At the rev-vdW-DF2 level, the band of the Si-O stretch of O bonded to Ru and Si (one mode per cell) at the reacting site after the step O-Ru(C5H5)* + H2O + H2O → O-Ru(OH)* + CpH + H2O (earlier: RuCp2 binds at O-H and loses Cp as CpH) on α-cristobalite SiO2(101) with 4.9 single silanols per nm² (1.6 nm² cell) (remark: not checked against measurements; the product may have lower forms) shows an infrared intensity (per cell, field normal to the surface) of 240 km/mol.